DFT results

- (100)-oriented Ga3PtSr surface (space group I4mm, tetragonal), film thickness 6.5 Å: r²SCAN surface energy 1.0 J/m²
- Hf4C2SbAs (space group P-6m2), (11-20) surface, 8.4 Å film: r²SCAN surface energy 1.9 J/m²
- (010)-oriented TlGeI3 surface (space group Pnma, orthorhombic), film thickness 8.6 Å: GGA-PBEsol surface energy 0.2 J/m²
- (110)-oriented AlCoIrTi surface (space group P4mm, tetragonal), film thickness 8.5 Å: GGA-PBEsol surface energy 1.9 J/m²
- (110)-oriented AuNiTi2 surface (space group P4mm, tetragonal), film thickness 6.7 Å: SevenNet-0 (machine-learned potential) surface energy 1.4 J/m²
- (110)-oriented InCoRhSc surface (space group F-43m, cubic), film thickness 8.8 Å: GGA-PBEsol surface energy 1.7 J/m²
- (010)-oriented Al2Ru3Ti surface (space group Cmmm, orthorhombic), film thickness 19.0 Å: HSE (remark: doubtful: it includes the strain energy of another functional's geometry) surface energy 2.3 J/m²
- (110)-oriented SrBaTe2 surface (space group P4/mmm, tetragonal), film thickness 17.0 Å: MS0 surface energy 0.3 J/m²
- (100)-oriented rutile-type IrO2 surface, film thickness 6.7 Å: PET-OMat-S (machine-learned potential) surface energy 1.8 J/m²
- (110)-oriented BiScSe surface (space group P4/nmm, tetragonal), film thickness 5.4 Å: r²SCAN surface energy 0.4 J/m²
- (110)-oriented AuNb2Ta3 surface (space group P4/mmm, tetragonal), film thickness 9.4 Å: PET-OMAD-S (machine-learned potential) surface energy 2.2 J/m²
- (110)-oriented SnCuAg surface (space group F-43m, cubic), film thickness 8.6 Å: HSE (remark: doubtful: it includes the strain energy of another functional's geometry) surface energy 0.8 J/m²
- (010)-oriented GaMg2Ge surface (space group P21/m, monoclinic), film thickness 6.0 Å: SOGGA (remark: doubtful: it includes the strain energy of another functional's geometry) surface energy 0.9 J/m²
- (101)-oriented Ni4Co2Zr surface (space group I4/mmm, tetragonal), film thickness 7.3 Å: BEEF-vdW (remark: doubtful: it includes the strain energy of another functional's geometry) surface energy 2.2 J/m²
- PdNiCu2 (space group R-3m), (11-20) surface, 5.2 Å film: EAM (force field) surface energy 1.7 J/m²
- (001)-oriented MnTiSb surface (space group P4/nmm, tetragonal), film thickness 18.1 Å: WC (remark: doubtful: it includes the strain energy of another functional's geometry) surface energy 0.7 J/m²
- (110)-oriented SnPb5S6 surface (space group P2/m, monoclinic), film thickness 3.6 Å: LDA (remark: doubtful: it includes the strain energy of another functional's geometry) surface energy 0.7 J/m²
- (100)-oriented B2NP surface (space group Pmn21, orthorhombic), film thickness 12.9 Å: GGA-PBEsol surface energy 0.1 J/m²
- ScSe2 (space group C2/m), (001) surface, 5.2 Å film: GGA-PBEsol surface energy 0.2 J/m²
- (010)-oriented Sc2Te3 surface (space group C2/m, monoclinic), film thickness 6.1 Å: GGA-PBEsol surface energy 0.5 J/m²
- (11-20)-oriented InCaCsBr6 surface (space group P312, trigonal), film thickness 7.2 Å: r²SCAN surface energy 0.1 J/m²
- (010)-oriented Zn5Au2Ca surface (space group Immm, orthorhombic), film thickness 11.1 Å: HSE (remark: doubtful: it includes the strain energy of another functional's geometry) surface energy 0.9 J/m²
- (110)-oriented GaNiRuMn surface (space group F-43m, cubic), film thickness 4.1 Å: GGA-PBEsol surface energy 2.1 J/m²
- FeRhPd (space group P4/nmm), (100) surface, 5.4 Å film: HSE (remark: doubtful: it includes the strain energy of another functional's geometry) surface energy 1.7 J/m²